Computed values

With r2SCAN+rVV10, we obtain for a 2D slab of BiSbSeTe2 (R3m) (1-layer-thick film) (remark: doubtful: it includes the strain energy of another functional's geometry) a formation enthalpy of -0.2 eV per atom.

With rev-vdW-DF2, we obtain for N6NbTi5 (P-3m1) a density of states within about 0.4 eV of the Fermi energy of 0.433 states/eV per atom.

With PBEsol, we obtain for a gallium-on-silicon substitution (GaSi) (next to 4 Si) in CSi3 (P-4m2) (+1.2% biaxial strain in the (001) plane, 1/24 doping) an energy of substitution of 0.6 eV.

Calculations on Fe5Co2Pt2Ni (P2/m) with MACE-MPA-0 (machine-learned potential) yield a Hill shear modulus of 69.21 GPa, a polycrystalline Young's modulus (Hill) of 184.7 GPa, a polycrystalline Poisson's ratio ν (Hill average) of 0.334, a longitudinal acoustic velocity (polycrystalline average) of 5.008 km s⁻¹, an aggregate shear-wave velocity VS of 2.499 km s⁻¹ and a Debye characteristic temperature from elastic data of 358.0 K.

With PBEsol, we obtain for the (100) surface of Fe3Co2Ni (Cmmm) (5.7 Å film) a density of states within about 0.2 eV of the Fermi energy of 1.004 states/eV per atom, a spin polarisation near the Fermi level of -64.14 % and a largest local magnetic moment (spin contribution) of 2.887 Bohr magnetons.

Calculations on AlAs3GaIn4Sb3 (Cm) with PBE+D3(BJ) (remark: doubtful: it includes the strain energy of another functional's geometry) yield a formation enthalpy of -0.1 eV per atom.

Calculations on the (100) face of O8PbSn3 (Cmmm) (10.2 Å slab) with HSE06@PBE yield a computed band gap Eg of 1.7 eV.

Calculations on a neutral arsenic antisite on the phosphorus site (AsP) (next to 3 Al and 1 Ga) in Al2As3Ga3P2 (Cm) (30-atom cell, chemical potentials of the pure elements) with PW91 (remark: doubtful: it includes the strain energy of another functional's geometry) yield a formation energy E_f of 0.3 eV.

Calculations on a neutral Sn-on-Si antisite (site 3 of 4) in SnSi4C5 (R3m) (30-atom cell) with PBE+D3(BJ) yield a computed width of the largest electronic gap close to EF of 1.169 eV and a computed energy gap between occupied and unoccupied states of 1.169 eV.

Calculations on CsF2K (P4/mmm) with PBE yield a formation enthalpy of -2.7 eV per atom.

With PET-MAD-S 1.6 (machine-learned potential), we obtain for a boron-on-carbon substitution (BC) in rock-salt CHf (Fm-3m) (1/16 substitution) an energy of substitution of 1.4 eV.

With HSE06, we obtain for the (010) face of CoF4Li (P21/c) (4.8 Å slab) (remark: not the ground state) a largest local magnetic moment (spin contribution) of 3.057 Bohr magnetons.

With LDA, we obtain for a sheet of In2TeSe (R3m) (1 layer) (remark: doubtful) an ionization energy of 5.8 eV.

In experiments on FeSn2 (I4/mcm), a = 6.539, c = 5.325 Å (C16). Calculations on CuAl2-type FeSn2 with PBEsol (remark: not the ground state) yield an a-axis lattice constant of 6.434 Å, a unit cell dimension c of 5.253 Å, a density of 8.958 g/cm³, a mean nearest-neighbour distance of 2.705 Å and a shortest nearest-neighbor distance of 2.626 Å.

With revPBE, we obtain for a neutral Al-on-Co antisite in CoAgAl2 (P4/mmm) (under -2.4% of biaxial strain in the (001) plane (on the ordered crystal's own axes), 32-atom cell) (remark: doubtful) a cell spin magnetic moment of 1.426 Bohr magnetons.

Calculations on AgCu2 (P-3m1) with r²SCAN yield a computed band gap Eg of 0.0 eV.